Computed values

| Compound | Symmetry | System | Theory | Remark | Result |
|---|---|---|---|---|---|
| 0°-aligned SnSe₂-on-ZrSe₂ heterobilayer in the AbC AbC registry | - | site order bottom to top, uppercase = anion, coherently strained layers | HSE06 on r2SCAN+rVV10 geometries | not checked against measurements | calculated energy gap 1.1 eV |
| SiCl₂SiCl₃ adsorbed on the (101̄2) facet of NbSi₂ with Si as the terminating layer | - | - | rev-vdW-DF2 | - | total net Bader charge summed over the adsorbate atoms -0.48 e; adsorption-induced work function change at a coverage of one adsorbate per 1.53 nm² 0.39 eV; highest adsorbate normal-mode frequency (harmonic approximation) 564 cm⁻¹ |
| gas-phase dissociation MoCpMe(CO) → MoCp(CO) + CH3 | - | - | B2GP-PLYP-D3(BJ)//ωB97X-D3(BJ) | not checked against measurements; a ground state's spin is unsure; spin-contaminated | BDE at 0 K 2.31 eV |
| gas-phase dissociative ionization e⁻ + TeH(vinyl) → TeH⁺ + C2H3 + 2 e⁻ | - | - | ωB97M-V//ωB97X-D3(BJ) | not checked against measurements | reaction threshold energy from thermochemistry at 0 K 11.61 eV |
| the reaction Al(CH3)ClI* → Al(CH3)Cl* + I* on Al-terminated γ-TiAl(110) | - | - | RPBE//rev-vdW-DF2 | this method puts whole depositions too far uphill | ΔE_rxn (species adsorbed separately) -0.03 eV |
| Y₂Ir₃Si₅ | Ibam | DFT-r2SCAN optimised structure, c_0 < a_0 < b_0 | r2SCAN + SOC + Boltzmann transport with a constant mean free path | the same calculation in r2SCAN missed its lab check | 295 K Hall concentration (unsigned, from the mean Hall coefficient) 3.23 ×10²² cm⁻³; Hall-effect mobility at 295 K per nm of carrier mean free path 0.530 cm² V⁻¹ s⁻¹ |
| wurtzite Al₀.₇₅Sc₀.₂₅N doped with 2.08% In on the cation sites | - | fully relaxed, single Al₃₅Sc₁₂InN₄₈ SQS, single domain | r2SCAN+rVV10 | this method missed its lab check | d33 13.9 pm/V; d31 -5.3 pm/V; d15 -2.8 pm/V; d33,f of a substrate-clamped film along the c axis 8.57 pm/V |
| gas-phase reaction LiH → Li + H | - | - | r2SCAN-D4//PBE0-D3(BJ) | not checked against measurements | BDE_298 227.5 kJ mol⁻¹ |
| Ta6Zn7 | R-3m | r2SCAN structure | r2SCAN + SOC + Boltzmann transport with a constant mean free path | the same calculation in r2SCAN missed its lab check | normal Hall coefficient at 295 K (low field along a, negative for n-type conduction) 1.83 ×10⁻¹⁰ m³/C; ordinary part of the weak-field Hall coefficient at 295 K for H//c (R_H < 0 if electron-like) -35.4 ×10⁻¹⁰ m³/C; ordinary R_H at 295 K (low-field limit, directional average, negative if electron-like) -10.6 ×10⁻¹⁰ m³/C |
| single antimony solute atom on a substitutional site 3.9 Å below the (100) surface of palladium | - | - | BEEF-vdW on rescaled rev-vdW-DF2 geometries | the same calculation in rev-vdW-DF2 missed its lab check on pure metals | substitutional incorporation energy (Sb source: gaseous SbH₃ minus 3/2 H₂, Pd sink: crystalline Pd) -3.37 eV |
| MoO2 adsorbed on Mo(110) precovered with 16.9 Si per nm² | - | 1.12 nm² cell | rev-vdW-DF2 | - | total net Bader charge summed over the adsorbate atoms -0.83 e; ΔΦ_ads 0.42 eV; highest adsorbate normal-mode frequency (harmonic approximation) 948 cm⁻¹ |
| β-Si₃N₄(0001) with surface densities of 6.0 nm⁻² for NH₂ and 6.0 nm⁻² for NH | - | band of the rock of NH2 bonded to Si (2 modes per cell) at the reacting site before the step N-H* + SiMe2(NMe2)2 → N-SiMe(NMe2)2* + CH4, supercell cross-section 1.5 nm² | r2SCAN+rVV10 | such values missed their lab check in r2SCAN+rVV10; less sure, as it couples to atoms that were held | intensity-weighted mean harmonic frequency 882 cm⁻¹; ν̃_harm with H replaced by ²H 708 cm⁻¹ |
| (100)-oriented TiN with 8.4 × 10¹⁴ fluorine atoms/cm² added to its bare surface | - | recoil ejection of F from the surface, single trajectory, topmost F bonded to 1 surface Ti atom and given 6.553 eV of kinetic energy along the outward normal, 0.71 nm² supercell, T = 0 K | r2SCAN molecular dynamics | - | fluorine height increase Δh at 6.92 fs 0.53 angstrom; fluorine height increase Δh at 15.3 fs 1.06 angstrom; fluorine height increase Δh at 24.01 fs 1.50 angstrom; fluorine height increase Δh at 36.91 fs 2.03 angstrom; fluorine height increase Δh at 52.22 fs 2.57 angstrom |
| diamond cubic Si | Fd3̄m | complex formed by arsenic on a lattice site and tellurium on a lattice site, in the q = +1 charge state | r2SCAN meta-GGA | such values missed their lab check; one k-point can split like atoms by about 0.3 eV; the frozen core may make Si's shifts 10 to 20% too large | Si 2p binding energy shift relative to defect-free bulk in the initial-state approximation (single atom 2.6 Å from the defect centre) 0.54 eV; initial-state Si 2p core-level shift (CLS) in binding energy vs. pristine bulk, mean over 2 atoms 2.7 Å from the defect centre 0.53 eV; initial-state Si 2p core-level shift (CLS) in binding energy vs. pristine bulk, mean over 3 atoms 3.7 Å from the defect centre 0.86 eV; initial-state Si 2p core-level shift (CLS) in binding energy vs. pristine bulk, mean over 2 atoms 3.9 Å from the defect centre 0.33 eV; initial-state Si 2p core-level shift (CLS) in binding energy vs. pristine bulk, mean over 3 atoms 4.3 Å from the defect centre 0.14 eV; initial-state Si 2p core-level shift (CLS) in binding energy vs. pristine bulk, mean over 2 atoms 4.4 Å from the defect centre 0.37 eV |
| Σ89 (994)[1-10] symmetric tilt grain boundary in bcc W | - | - | r2SCAN + Landauer transport | this method missed its lab check; may not be converged | Sharvin-corrected specific resistance 1.35 fΩ m²; 1 − T̄ (T̄ = mean electron transmission probability) 52.9 %; Landauer conductance per unit area 0.3908 ×10¹⁵ S/m² |
| polar orthorhombic ZrO₂ (space group 29) with a cation-site Ti fraction of 12.5% | - | unstressed, one Zr₂₈Ti₄O₆₄ SQS, +P to −P along the lowest unconstrained path located, 32 f.u. switched | HSE06 on r2SCAN+rVV10 geometries | not checked against measurements | ferroelectric switching energy barrier 7.0 meV per formula unit |
| Cl_Si substitutional defect at the Σ5 (210)[001] symmetric tilt GB in NiSi₂ (fluorite) | - | Si-site substitution at the site of greatest compression, GB area per solute 1.30 nm² | r2SCAN meta-GGA | not checked against measurements | segregation energy from substitutional solution in the NiSi₂ bulk (negative when the solute is bound) 0.00 eV |
| TaSi₂ | P6₂22 | Ta_Si–V_Si defect complex | r2SCAN meta-GGA | not checked against measurements | pressure derivative of the migration enthalpy, ∂H_m/∂p, for hops along c 3.4 Å^3; harmonic TST attempt frequency (Vineyard) for hops along c 11 THz; absolute value of the imaginary vibrational frequency at the transition state for the jump along the c axis 3.0 THz |
| α-cristobalite SiO2(101) with 4.9 single silanols per nm² | - | band of the bend of OH bonded to Si (2 modes per cell) at the reacting site before the step O-HfCl3* + H2O → O-HfCl2(OH)* + HCl (earlier: HfCl4 binds at O-H and loses Cl as HCl), 1.6 nm² cell | r2SCAN+rVV10 | such values missed their lab check in r2SCAN+rVV10; less sure, as it couples to atoms that were held | intensity-weighted mean harmonic frequency 862 cm⁻¹; ν̃_harm with H replaced by ²H 711 cm⁻¹ |
| product complex of the gas-phase reaction Si(CH3)3(NHSi(CH3)3) + Si(OH)(OSiH3)3 → Si(OH)(CH3)3 + Si(CH3)3(NHSi(OSiH3)3) | - | singlet; second reactant: a molecular model of a lone silanol; surface modeled: silica | ωB97X-D3(BJ) | - | r_Si–N (bond cleaved in the reaction) 4.16 angstrom; Mayer bond order for the silicon–nitrogen bond that undergoes cleavage in the reaction 0.00; r_Si–O (bond cleaved in the reaction) 3.09 angstrom; Mayer bond order for the silicon–oxygen bond that undergoes cleavage in the reaction 0.07; Si–O distance (bond formed in the reaction) 1.66 angstrom; Mayer bond index of the Si-O bond that the reaction creates 1.10 |
| Ta₂N | P3̄m1 | Fuchs–Sondheimer p = 0, no grain-boundary scattering, averaged over orientations | r2SCAN + a Boltzmann size-effect model | not checked against measurements; its bulk resistivity comes from a calculation that missed its lab check | 295 K resistivity of a square nanowire, 5 nm × 5 nm cross-section 39.0 μΩ-cm; 295 K resistivity of a square nanowire, 10 nm × 10 nm cross-section 28.6 μΩ-cm; 295 K resistivity of a square nanowire, 20 nm × 20 nm cross-section 23.6 μΩ-cm; 295 K resistivity of a square nanowire, 50 nm × 50 nm cross-section 20.8 μΩ-cm |
| elementary step TaCl₄* + * → TaCl₃* + Cl* on Al₃Ta(110) with Al termination | - | - | harmonic transition-state theory on rev-vdW-DF2 | this method missed its lab check on barriers; the program warned about an electronic state | log10(k_f/s⁻¹) at 200 °C 7.5; log10(k_f/s⁻¹) at 300 °C 8.5; log10(k_f/s⁻¹) at 400 °C 9.2 |
| RuAl | Pm3̄m | one H atom captured by the Ru monovacancy, hydrogen with 1 Ru in its first coordination shell | r2SCAN meta-GGA | - | minimum H-Ru distance 1.65 angstrom; off-center displacement of H from the vacancy at the nearest ideal Ru site 1.29 angstrom |
| the gas-phase reaction Zn(dmap)2 + H2O → Zn(OH)(dmap) + Hdmap | - | dmap: 1-dimethylamino-2-propoxo | transition-state theory on ωB97M(2)//PBE0-D3(BJ) | not checked against measurements; the saddle lies below the separated products; the reactants first form a complex; the barrier from the reactants' complex may be much higher | log10 of the effective first-order rate constant in s⁻¹ for 100 Pa of coreactant at 200 °C 4.3; log10 of the effective first-order rate constant in s⁻¹ for 100 Pa of coreactant at 300 °C 4.0; log10 of the effective first-order rate constant in s⁻¹ for 100 Pa of coreactant at 400 °C 3.8 |
| wurtzite GaN doped with 16.7% Sb on the cation sites | - | σ = 0, single SQS configuration, Ga₄₀Sb₈N₄₈ | r2SCAN+rVV10 | - | ρ 6.354 g/cm^3 |
| gaseous InF(NMe2)2 | - | - | rev-vdW-DF2//r2SCAN+rVV10 | only r2SCAN+rVV10 has a lab check's verdict | energy change on forming the dimer from two monomers, per dimer -2.04 eV |
| hydrogenated amorphous carbon (a-C:H) with 36% H (modelled as C96H54) | - | one H2 molecule, at one cell's bottleneck, centred 1.87 Å from the nearest atom of the undisturbed glass, closest contact H to H 1.81 Å | r2SCAN+rVV10 | this method missed its lab check on average over such films; the glass is a bond-switching model | energy barrier for permeation from the gas phase to the highest saddle point on the most favourable path through the glass 0.34 eV; energy barrier for diffusion along the easiest path through the glass (highest point minus lowest-energy site) 0.50 eV; zero-point energy correction to the permeation barrier 0.11 eV |
| wurtzite GaN | P6₃mc | palladium incorporated on the gallium sublattice | DD-RSH-CAM | less sure for a partly filled d or f shell | charge-state transition level (+/0) referenced to the VBM 0.70 eV; charge-state transition level (+/0) under the CBM 2.93 eV; charge-state transition level (0/−) referenced to the VBM 2.39 eV; charge-state transition level (0/−) under the CBM 1.24 eV |
| a-InGaZnO (In:Ga:Zn = 1:1:2) | - | O atom (bonded to 2 In, 1 Ga and 1 Zn; 3.14 Å from the defect) at an O vacancy holding one H (charge +1; as H on metal; the missing O was bonded to 1 In, 1 Ga and 2 Zn; nearest metals Zn at 1.6 Å, In at 2.0 Å, Ga at 2.5 Å, Zn at 3.1 Å and Zn at 3.3 Å) | r2SCAN meta-GGA | such values missed their lab check; a learned potential made the glass; includes a lasting rearrangement of the glass | C_Q(¹⁷O) -3.58 MHz; EFG asymmetry parameter η 0.87 |
| gas-phase ion-pair formation e⁻ + RuCp(SiH3)(CO) → RuCp(CO)⁺ + SiH3⁻ + e⁻ | - | - | PBE0-D3(BJ)//ωB97X-D3(BJ) | not checked against measurements | reaction threshold energy from thermochemistry at 0 K 8.58 eV |
| L12 LaPd3 | Pm-3m | r2SCAN structure | DFT (PBEsol) | - | G/A (ballistic) across (001) 0.351 ×10¹⁵ S/m²; G/A (ballistic) across (110) 0.393 ×10¹⁵ S/m²; G/A (ballistic) across (111) 0.419 ×10¹⁵ S/m² |
| aqueous-phase complex formation step [Au(H₂O)₂]⁺ + I⁻ ⇄ [AuI(H₂O)] + H₂O | - | - | r2SCAN-D4/SMD//B3LYP-D4 with 12 explicit outer waters | the same calculation in ωB97M-V/SMD missed its lab check; the method's mean absolute error on like measurements is 1.9 log units | log10 of the association constant at 25 °C 10.3 |